Within harmonic transition-state theory on RPBE//rev-vdW-DF2, the reaction Ru(Me-amd)2(CO)2* → Ru(Me-amd)(CO)2* + Me-amd* on Ru(10-15) precovered with 5.9 CO per nm² (1.69 nm² cell, Me-amd: N,N'-dimethylacetamidinate) (remark: any barrier to entering the layer is left out; may be too fast, as any rise to the separated fragments isn't counted) is found to have a log10 γ (reaction probability per gas-phase collision with the surface, no blocking by the layer, 300 °C) of -19.8.

the elementary step IrH(PF3)4* → Ir(PF3)4* + H* on CO-covered Ir(111) with 5.6 preadsorbed CO per nm² (1.61 nm² cell) was studied in harmonic transition-state theory on RPBE//rev-vdW-DF2 (remark: the barrier may be too high, as the path starts above the reactants' lowest state; may be too fast, as any rise to the separated fragments isn't counted), where its log10 γ (reaction probability per gas-phase collision with the surface, no blocking by the layer, 300 °C) equals -36.3.

Within HSE06-D3(BJ)//r²SCAN+rVV10 with a ωB97M-V cluster correction, the reaction O-Cu(dmap)* + H2O → O-Cu(OH)* + Hdmap (co-reactant's ligand exchange; following O-H* + Cu(dmap)2 → O-Cu(dmap)* + Hdmap; the grafted Cu is bonded to one O and one OH of the surface; dmap = 1-dimethylamino-2-propoxo) on α-cristobalite SiO2(101) terminated by 4.9 non-geminal single silanol groups per nm² (1.63 nm² cell) (remark: not checked against measurements; the reference surface relaxed to a lower form) is found to have an E_ads before reaction (negative = bound) of -0.72 eV, a reaction energy from separated reactants to separated products of 1.41 eV, a product-complex energy relative to the separated reactants (products adsorbed, not yet desorbed) of -0.09 eV and an E_des of the gaseous product of 1.49 eV.

the aqueous reduction reaction [TiF(OH)4]⁻ + H2O + H⁺ + e⁻ ⟶ [TiF(OH)3(H2O)2]⁻ was studied in ωB97M-V/SMD//B3LYP-D4 with no outer waters (remark: this method missed its lab check; the method's mean absolute error on like measurements is 0.49 V), where its standard half-cell reduction potential versus SHE equals -0.55 V.

An ordered monolayer of the phosphonic acid C11H26NO3P (R-PO(OH)2 → RPO3H* + ½ H2, R = 11-aminoundecyl) on bare Au(111) (4.58 molecules per nm², 1 per cell) was studied in rev-vdW-DF2 (remark: without the herringbone reconstruction), where its count of tail torsion angles in the gauche state equals 0 per cell, its number of adsorbate–surface bonds averaged over the molecules equals 2 per molecule and its average O(molecule)–Au(surface) bond distance equals 2.27 Å.

An O atom (bonded to 1 Zn at 1.95 Å and 3 In at 2.17 to 2.24 Å; 2.7 Å from the defect's centre; 5.6 Å into the amorphous In3GaZn2O8 from the interface) at an O vacancy with added N (charge -1; 6.8 Å into the amorphous In3GaZn2O8 from the interface) in a stack of a-Al2O3/a-In3GaZn2O8 stack was studied in hybrid DFT (HSE06) (remark: one small model of the interface; includes a wider rearrangement of the stack), where its net charge on O from ground-state IAO population analysis equals -0.95 e.

Within LC-ωPBE-D3(BJ)/SMD//B3LYP-D4, aqueous Zn-Se scission with OH⁻ as the etching species (Zn(OH)(H2O)2-SeH cluster for ZnSe) (3 further explicit waters, etchant at 1 mol/L, hydrolysis) (remark: this method missed its lab check; includes the metal's uptake of water; the metal may hold too few waters) is found to have a relative Gibbs energy of the pre-reactive complex (25 °C, separated reactants as zero) of -24.9 kJ mol⁻¹, a ΔG(separated reactants → TS, 25 °C) for concerted Zn–O formation and Zn–Se cleavage of 20.5 kJ mol⁻¹ and a ΔG of the product complex vs. separated reactants (25 °C) of 12.4 kJ mol⁻¹.

A Ga atom (neighbours O at 1.82, 1.86 and 1.90 Å; H at 1.60 Å; nearest metal In at 2.97 Å; 1.6 Å from the defect) at an O vacancy holding one H (charge -1; as H on metal; the missing O was bonded to 2 In, 1 Ga and 1 Zn; nearest metals Ga at 2.1 Å, In at 2.2 Å, Zn at 2.2 Å, In at 2.4 Å and Zn at 3.2 Å) in amorphous mixed oxide of indium, gallium and zinc in the atomic proportions 1:3:2 was studied in HSE06 ΔSCF on r²SCAN geometries (remark: not checked against measurements; a learned potential made the glass; it may ionize in a larger cell; metals trap two of the electrons, and in HSE06 such forms are almost never as stable as charge +1; without the cell's charged background, about 0.2 eV higher per unit of positive charge), where its Ga 2p core-level binding energy shift relative to the Ga average in the defect-free film equals -0.23 eV.

the reaction NO* → N* + O* on Si/Ti-terminated Ti5Si3(0001) was studied in RPBE//rev-vdW-DF2 (remark: the program warned about an electronic state), where its forward activation barrier from the adsorbed reactant equals 0.07 eV.

Within LAK on r²SCAN geometries, an O atom (bonded to 2 Ga and 1 Zn; 3.67 Å from the defect) at interstitial H (charge -1; as H on metal; nearest metals Ga at 1.6 Å, Ga at 2.3 Å, Ga at 2.8 Å, Ga at 2.9 Å and Zn at 3.0 Å) in a-Ga-Zn-O (cation ratio Ga:Zn = 5:1) (remark: such values missed their lab check; a learned potential made the glass; usually not the lowest form at this charge) is found to have a ¹⁷O NMR quadrupolar coupling parameter C_Q of 4.92 MHz.

Within r²SCAN+rVV10, a bilayer of SnSSe (Se-Sn-S from the bottom) on SnSSe (S-Sn-Se from the bottom) in AbC BcA stacking (sites lettered from the bottom, anions in capitals) (remark: not checked against measurements) is found to have a calculated band-gap energy of 1.05 eV.

the gas-phase ligand exchange via proton transfer InF3 + (CH3)2NNH2 → In(CH3N(CH3)NH)F2 + HF was studied in ωB97X-D3(BJ), where its bond length r(In–F) (reactant 1, reacting bond) equals 1.92 Å, its MBO of the reacting In–F bond in reactant 1 equals 0.91, its Hirshfeld charge q_In in reactant 1 equals 0.99 e, its R_H–N (reacting bond in reactant 2) equals 1.01 Å and its Mayer bond order (MBO) of the reactive H–N bond in the second reactant equals 0.99.

Within a mean-field microkinetic model on RPBE//rev-vdW-DF2 (worse than guessing on published processes), Ni2Al3 thermal ALD with sequential Ni(Cp)2 and Al(C2H5)3 pulses on Al-terminated Ni2Al3(10-11) (doses: 10 Pa for 2 s then 100 Pa for 10 s, with 5 s purges) (remark: this model missed its lab check; the model has no sink for the precursor's carbon, so any that stays limits growth; no growth of Ni2Al3; that may be false, as this functional puts deposition too far uphill) is found to have a net Al loading per cycle at T = 100 °C of 0.0073 atoms/nm² and a net Ni loading per cycle at T = 100 °C of 0.00 atoms/nm².

solid Zn(C17H32N3)2 (C17H32N3 has SMILES CCN(CC)C(=NC1CCCCC1)[N-]C1CCCCC1) (molecular crystal, space group P21/c, 4 formula units per primitive cell) was studied in r²SCAN-D4//rev-vdW-DF2 (remark: the same calculation in rev-vdW-DF2 missed its lab check on differences between like compounds), where its ΔE_sub (static, no vibrations) equals 173.4 kJ mol⁻¹, its enthalpy of sublimation at 298 K, estimated as the static sublimation energy minus 2RT equals 168.5 kJ mol⁻¹ and its van der Waals (D4) contribution to the static-lattice sublimation energy equals 124.6 kJ mol⁻¹.

the reaction NH3* → NH2* + H* on Rh(111) precovered with 1.3 hfac per nm² (1.57 nm² cell, hfac: hexafluoroacetylacetonate) was studied in optB88-vdW//rev-vdW-DF2 (remark: the same calculation in rev-vdW-DF2 missed its lab check on clean surfaces' barriers; any barrier to entering the layer is left out), where its transition-state energy referenced to the vapor-phase reactant equals 0.12 eV.

A pair made of substitutional Ti on the Hf site and substitutional Sr on the Hf site in hafnium zirconate in Pc (an ordered alloy, in its lowest form at each charge) was studied in DD-r²SCAN (remark: the pair may not be bound; the supercell may bias an open shell's anisotropy; not checked against measurements), where its algebraically smallest eigenvalue of Pij, the elastic dipole tensor, in the -3 charge state with EF at the valence-band edge (positive if the crystal expands) equals 14.8 eV, its P2 (principal elastic dipole components ordered P1 ≤ P2 ≤ P3, positive = expansive), q = -3, EF = E_VBM equals 22.1 eV and its largest principal value of the elastic dipole tensor in charge state -3 with the Fermi level at the VBM (positive for lattice expansion) equals 30.8 eV.